Within GGA-PBEsol, Pca2₁ HfO$_2$ with 6.25% Er on cation sites, compensated by vacancies on 1.56% of O sites (biaxially strained (+2%) (001) film, single Hf$_{30}$Er$_2$O$_{63}$ SQS, coherent polarization reversal by exchange of the polar and nonpolar spacer layers) (remark: not checked against measurements) is found to have an energy of the reversed state relative to the start, with the dopants left in place of 8.9 meV per formula unit and a spontaneous polarization (half the charge switched along c) of 42.4 μC/cm².
polar orthorhombic (Pca21) HfO2 with Al on 3.12% of the cation sites and H on 1.56% of the anion sites (stress-free, one quasi-random Hf31AlO63H cell, uniform polarization reversal with the polar and spacer layers swapping roles) was studied in r²SCAN (remark: not checked against measurements), where its energy of the reversed state relative to the start, with the dopants left in place equals 18.1 meV per formula unit and its spontaneous polarization (half the charge switched along c) equals 49.3 μC/cm².
Hf$_{0.5}$Zr$_{0.5}$O$_2$ in the polar orthorhombic phase (space group Pca2_1, No. 29) with uncompensated V_O on 1.56% of O sites ((001) thin film, in-plane biaxial strain +2%, one Hf$_{16}$Zr$_{16}$O$_{63}$ quasirandom supercell, homogeneous ferroelectric switching with the path passing through the tetragonal polymorph) was studied in r²SCAN (remark: not checked against measurements; the tetragonal structure is no minimum here, so the path may pass by others), where its energy of the reversed state relative to the start, with the dopants left in place equals -0.4 meV per formula unit and its spontaneous polarization (half the charge switched along c) equals 44.5 μC/cm².